Computed values

compound	space group	system	theory	remark	result
trigonal Sn$_3$Se$_2$Te$_4$	P$\bar{3}$m1	at the lattice parameters of Zr$_3$Se$_2$Te$_4$	r2SCAN+D3(BJ)	-	frequency of the lowest Γ-point optical mode (negative values denote imaginary frequencies) 17.85 cm-1
tetragonal CdGa$_2$O$_4$	P$\bar{4}$2m	(001) in-plane biaxial strain of +2.4%, no out-of-plane cell relaxation	r²SCAN	-	frequency of the lowest Γ-point optical mode (negative values denote imaginary frequencies) 91.24 cm-1; direction-averaged optical dielectric constant 3.602; orientationally averaged refractive index in the long-wavelength limit 1.898
L10 TaIr	-	-	vdW-DF3-opt1	-	frequency of the lowest Γ-point optical mode (negative values denote imaginary frequencies) 122.5 cm-1
monoclinic As$_2$Se$_3$	-	uniaxial ε_[001] = -3%, ε$_⊥$ = 0	HSE06+D3(BJ)	-	frequency of the lowest Γ-point optical mode (negative values denote imaginary frequencies) 25.78 cm-1
MgFePt2	P4/mmm	+1% biaxial strain in the (001) plane	SevenNet-l3i5 (machine-learned potential)	doubtful: it relaxed to a cell whose proportions differ from the given one's by over 8%	frequency of the lowest Γ-point optical mode (negative values denote imaginary frequencies) 67.72 cm-1
AgMn2InTe4	I-42m	+1.5% biaxial strain in the (001) plane	r²SCAN	-	frequency of the lowest Γ-point optical mode (negative values denote imaginary frequencies) 38.75 cm-1
tetragonal LiCu$_2$Sb$_2$	I4/mmm	-	PBEsol	-	frequency of the lowest Γ-point optical mode (negative values denote imaginary frequencies) -98.89 cm-1
orthorhombic TaW$_5$	Cmmm	-	SevenNet-l3i5 (machine-learned potential)	-	frequency of the lowest Γ-point optical mode (negative values denote imaginary frequencies) 108.6 cm-1
orthorhombic MnPt$_5$	Cmmm	under biaxial strain of +2% in the (010) plane	PBEsol	-	frequency of the lowest Γ-point optical mode (negative values denote imaginary frequencies) 100.0 cm-1
orthorhombic Ti$_5$Ta	Cmmm	-	PBEsol	-	frequency of the lowest Γ-point optical mode (negative values denote imaginary frequencies) -120.1 cm-1
GdCuMnGe2	I-4m2	-3.6% biaxial strain in the (100) plane	HSE06	-	frequency of the lowest Γ-point optical mode (negative values denote imaginary frequencies) 87.26 cm-1
tetragonal Li$_2$ZnSiTe$_4$	I$\bar{4}$2m	-	r²SCAN	-	frequency of the lowest Γ-point optical mode (negative values denote imaginary frequencies) 54.75 cm-1
monoclinic ordered Cd$_{0.5}$Zn$_{0.5}$Se$_{0.75}$Te$_{0.25}$	Pm	+6.75% shear deformation between [001] and [010]	Stillinger-Weber (force field)	-	frequency of the lowest Γ-point optical mode (negative values denote imaginary frequencies) 69.29 cm-1
Zn<sub>2</sub>KBO<sub>3</sub>Cl<sub>2</sub>	R32	-	HSE06	-	frequency of the lowest Γ-point optical mode (negative values denote imaginary frequencies) 46.32 cm-1
monoclinic Ti$_4$GaSn	C2/m	-	PBEsol	-	frequency of the lowest Γ-point optical mode (negative values denote imaginary frequencies) 104.7 cm-1; λ$_e$-ph 0.264; average distance an electron travels between collisions at 300 K 5.448 nm
Mg2SeTe	I-42d	-	PET-OMAD-S (machine-learned potential)	-	frequency of the lowest Γ-point optical mode (negative values denote imaginary frequencies) 50.95 cm-1